We ran transition-state theory on ωB97M-V//r²SCAN+rVV10 on the reaction O-H* + Hf(NMe2)4 → O-Hf(NMe2)3* + HNMe2 (Hf(NMe2)4 = tetrakis(dimethylamido)hafnium) at a full inhibitor layer of pivalic acid (bound by tBuCOOH + OH* → C5H9O2* + H2O; 2.8 per nm²) on OH-terminated amorphous SiO2 (4.1 OH nm⁻²) (in-plane cell area 1.45 nm², pressure of the gas 10 Pa) (remark: not checked against measurements; an unconfirmed saddle; one patch of a glass that a learned potential made; the slab has a lower form; with estimated vibrations) and found that its Arrhenius activation energy at 250 °C, relative to the adsorbed state is 0.32 eV, its log10[k(250 °C)/s⁻¹] for the adsorbed precursor state reacting is 4.7, its log10 of the reverse rate constant in s⁻¹ at 250 °C is 8.2 and its log10 of the reactive uptake coefficient at 250 °C is -7.4.
When the reaction N-H* + Ru(EtCp)(dmpd) → N-Ru(EtCp)* + Hdmpd (Ru(EtCp)(dmpd) = (2,4-dimethylpentadienyl)(ethylcyclopentadienyl)ruthenium) at a full inhibitor layer of acetylacetone (enol) (bound by Hacac + NH2* → C5H7O2* + NH3; 3.4 per nm²), less one molecule per cell, on a-Si3N4 slab terminated by NH2 (4.3 nm⁻²) and NH (4.3 nm⁻²) (in-plane cell area 1.16 nm², pressure of the gas 10 Pa) is calculated with transition-state theory on r²SCAN+rVV10 (remark: not checked against measurements; a higher saddle may lie on the way; crowded by its periodic images; from a constrained structure, not a true saddle; its edge-sharing tetrahedra may be unusually reactive; one patch of a glass that a learned potential made; the constraint may raise the top; the slab has a lower form; with estimated vibrations), the Arrhenius activation energy at 250 °C, relative to the adsorbed state is 2.93 eV, the log10(ν / s⁻¹) of the reaction out of the adsorbed state at 250 °C is 14.3 and the log10[k(250 °C)/s⁻¹] for the adsorbed precursor state reacting is -14.0.
We ran transition-state theory on rev-vdW-DF2//r²SCAN+rVV10 on the reaction Ru(dmbd)(CO)3 → Ru(dmbd)(CO)2* + CO* (Ru(dmbd)(CO)3 = tricarbonyl(2,3-dimethylbutadiene)ruthenium) at a full inhibitor layer of pyridine (bound by pyridine → pyridine*; 2.5 per nm²), less one molecule per cell, on clean Ru(0001) surface (in-plane cell area 1.57 nm², pressure of the gas 10 Pa) (remark: not checked against measurements; an unconfirmed saddle; with estimated vibrations) and found that its Arrhenius activation energy at 250 °C, relative to the adsorbed state is 0.07 eV, its log10[k(250 °C)/s⁻¹] for the adsorbed precursor state reacting is 12.4, its log10 of the reverse rate constant in s⁻¹ at 250 °C is 7.3 and its log10 of the reactive uptake coefficient at 250 °C is 0.0.
When the reaction [C5H7O2]* + HfCp2Cl2 → Cl* + [C5H7O2]Hf(C5H5)2Cl* (HfCp2Cl2 = dichlorobis(cyclopentadienyl)hafnium) at a full inhibitor layer of acetylacetone (enol) (bound by Hacac + OH* → C5H7O2* + H2O; 3.3 per nm²) on OH-terminated amorphous HfO2 (6.7 OH nm⁻²) (in-plane cell area 1.19 nm², pressure of the gas 10 Pa) is calculated with transition-state theory on rev-vdW-DF2//r²SCAN+rVV10 (remark: not checked against measurements; from a constrained structure, not a true saddle; one patch of a glass that a learned potential made; with estimated vibrations), the Arrhenius activation energy at 250 °C, relative to the adsorbed state is 2.20 eV, the log10[k(250 °C)/s⁻¹] for the adsorbed precursor state reacting is -7.7, the log10 of the reverse rate constant in s⁻¹ at 250 °C is -1.6 and the log10 of the site-normalised forward rate (s⁻¹) at 250 °C, reverse step neglected is -16.4.
When the reaction HfCp(NMe2)3 → C11H22HfN3* + H* (by C-H scission; HfCp(NMe2)3 = (cyclopentadienyl)tris(dimethylamido)hafnium) at a full inhibitor layer of acetylacetone (enol) (bound by Hacac → C5H7O2* + ½ H2; 2.7 per nm²) on clean W(110) surface (in-plane cell area 1.48 nm², pressure of the gas 10 Pa) is calculated with transition-state theory on rev-vdW-DF2//r²SCAN+rVV10 (remark: not checked against measurements; with estimated vibrations), the Arrhenius activation energy at 250 °C, relative to the adsorbed state is 2.20 eV, the log10[k(250 °C)/s⁻¹] for the adsorbed precursor state reacting is -13.0 and the log10 of the reactive uptake coefficient at 250 °C is -26.6.
We ran transition-state theory on r²SCAN+rVV10 on the reaction O-H* + MoF6 → O-MoF5* + HF at a full inhibitor layer of bis(dimethylamino)dimethylsilane (bound by SiMe2(NMe2)2 + H* → SiC4H12N* + C2H7N; 1.8 per nm²), less one molecule per cell, on OH-terminated amorphous Al2O3 (7.2 OH nm⁻²) (in-plane cell area 1.11 nm², pressure of the gas 10 Pa) (remark: not checked against measurements; one patch of a glass that a learned potential made; the slab has a lower form; with estimated vibrations) and found that its Arrhenius activation energy at 400 °C, relative to the adsorbed state is 0.52 eV, its log10(ν / s⁻¹) of the reaction out of the adsorbed state at 400 °C is 13.2, its log10[k(400 °C)/s⁻¹] for the adsorbed precursor state reacting is 9.3, its log10 of the reverse rate constant in s⁻¹ at 400 °C is 5.1 and its log10 of the reactive uptake coefficient at 400 °C is -0.1.
We ran transition-state theory on optB88-vdW//r²SCAN+rVV10 on the reaction RuCp2 → C10H9Ru* + H* (by C-H scission; RuCp2 = bis(cyclopentadienyl)ruthenium) at a full inhibitor layer of pyridine (bound by pyridine → C5H4N* + ½ H2; 4.7 per nm²), less one molecule per cell, on clean Cu(111) surface (in-plane cell area 1.48 nm², pressure of the gas 10 Pa) (remark: not checked against measurements; with estimated vibrations) and found that its Arrhenius activation energy at 250 °C, relative to the adsorbed state is 1.93 eV, its log10[k(250 °C)/s⁻¹] for the adsorbed precursor state reacting is -5.9, its log10 of the reverse rate constant in s⁻¹ at 250 °C is 6.0 and its log10 of the reactive uptake coefficient at 250 °C is -15.5.
We ran transition-state theory on optB88-vdW//r²SCAN+rVV10 on the reaction Mo(PhEt)2 → C16H19Mo* + H* (by C-H scission, on the surface's metal atoms; Mo(PhEt)2 = bis(ethylbenzene)molybdenum) at a full inhibitor layer of aniline (bound by aniline → C6H6N* + ½ H2; 4.5 per nm²), less one molecule per cell, on bare TiN(100) (1.78 nm² cell, gas at 10 Pa) (remark: not checked against measurements; other bonds change too; with estimated vibrations) and found that its Arrhenius activation energy at 250 °C, relative to the adsorbed state is 1.62 eV, its log10[k(250 °C)/s⁻¹] for the adsorbed precursor state reacting is -2.8 and its log10 of the reverse rate constant in s⁻¹ at 250 °C is 11.0.